Computed values

| compound | system | method | remark | result |
|---|---|---|---|---|
| 5-layer stack of WS2 in AbA BcB CaC BcB CaC stacking | site order: bottom to top, uppercase = anion | r²SCAN+rVV10 | not checked against measurements | mean electrostatic potential at the atomic positions in layer 2 referenced to that in layer 1 (bottom layer counted first) -46.5 mV; net electron transfer from layer 1 to the overlying layer 2 1.64 ×10¹² cm⁻²; mean electrostatic potential at the atomic positions in layer 3 referenced to that in layer 2 (bottom layer counted first) -54.3 mV; net electron transfer from layer 2 to the overlying layer 3 1.71 ×10¹² cm⁻²; mean electrostatic potential at the atomic positions in layer 4 referenced to that in layer 3 (bottom layer counted first) 54.0 mV; net electron transfer from layer 3 to the overlying layer 4 -1.73 ×10¹² cm⁻² |
| 5-layer stack of MoS2 in AbA BaB CbC BcB CbC stacking | site order: bottom to top, uppercase = anion | rev-vdW-DF2 with spin-orbit coupling | not checked against measurements | mean electrostatic potential at the atomic positions in layer 2 referenced to that in layer 1 (bottom layer counted first) 10.3 mV; mean electrostatic potential at the atomic positions in layer 3 referenced to that in layer 2 (bottom layer counted first) 62.0 mV; mean electrostatic potential at the atomic positions in layer 4 referenced to that in layer 3 (bottom layer counted first) -0.4 mV; mean electrostatic potential at the atomic positions in layer 5 referenced to that in layer 4 (bottom layer counted first) -8.7 mV |
| 5-layer stack of WSe2 in AbA BcB CbC BcB CaC stacking | site order: bottom to top, uppercase = anion | HSE06 on r²SCAN+rVV10 geometries | not checked against measurements | mean electrostatic potential at the atomic positions in layer 2 referenced to that in layer 1 (bottom layer counted first) -36.4 mV; mean electrostatic potential at the atomic positions in layer 3 referenced to that in layer 2 (bottom layer counted first) -0.5 mV; mean electrostatic potential at the atomic positions in layer 4 referenced to that in layer 3 (bottom layer counted first) -0.6 mV; mean electrostatic potential at the atomic positions in layer 5 referenced to that in layer 4 (bottom layer counted first) -51.2 mV |
| 5-layer stack of InSe in AbbA BccB AbbA BccB AbbA stacking | site order: bottom to top, uppercase = anion | HSE06 on r²SCAN+rVV10 geometries | not checked against measurements | mean electrostatic potential at the atomic positions in layer 2 referenced to that in layer 1 (bottom layer counted first) 13.6 mV; mean electrostatic potential at the atomic positions in layer 3 referenced to that in layer 2 (bottom layer counted first) 1.4 mV; mean electrostatic potential at the atomic positions in layer 4 referenced to that in layer 3 (bottom layer counted first) -1.4 mV; mean electrostatic potential at the atomic positions in layer 5 referenced to that in layer 4 (bottom layer counted first) -13.6 mV |
| a 3-layer stack of MoSe2 in AbA BcB CbC stacking | sites lettered from the bottom, anions in capitals | HSE06 on r²SCAN+rVV10 geometries | not checked against measurements | mean electrostatic potential at the atomic positions in layer 2 referenced to that in layer 1 (bottom layer counted first) -38.4 mV; mean electrostatic potential at the atomic positions in layer 3 referenced to that in layer 2 (bottom layer counted first) -8.5 mV |
| a 5-layer stack of BN in Ab Bc Ca Bc Ca stacking | sites lettered from the bottom, anions in capitals | rev-vdW-DF2 | not checked against measurements | mean electrostatic potential at the atomic positions in layer 2 referenced to that in layer 1 (bottom layer counted first) 163.1 mV; mean electrostatic potential at the atomic positions in layer 3 referenced to that in layer 2 (bottom layer counted first) 137.2 mV; mean electrostatic potential at the atomic positions in layer 4 referenced to that in layer 3 (bottom layer counted first) -131.8 mV; mean electrostatic potential at the atomic positions in layer 5 referenced to that in layer 4 (bottom layer counted first) 102.8 mV |
| 5-layer stack of H-MoTe2 in AbA CaC AbA CaC AbA stacking | site order: bottom to top, uppercase = anion | rev-vdW-DF2 | not checked against measurements | mean electrostatic potential at the atomic positions in layer 2 referenced to that in layer 1 (bottom layer counted first) 62.7 mV; mean electrostatic potential at the atomic positions in layer 3 referenced to that in layer 2 (bottom layer counted first) -51.2 mV; mean electrostatic potential at the atomic positions in layer 4 referenced to that in layer 3 (bottom layer counted first) 51.2 mV; mean electrostatic potential at the atomic positions in layer 5 referenced to that in layer 4 (bottom layer counted first) -62.7 mV |
| 3-layer stack of GaSe in AbbA BaaB AbbA stacking | site order: bottom to top, uppercase = anion | optB86b-vdW | not checked against measurements | mean electrostatic potential at the atomic positions in layer 2 referenced to that in layer 1 (bottom layer counted first) 10.4 mV; mean electrostatic potential at the atomic positions in layer 3 referenced to that in layer 2 (bottom layer counted first) -10.4 mV |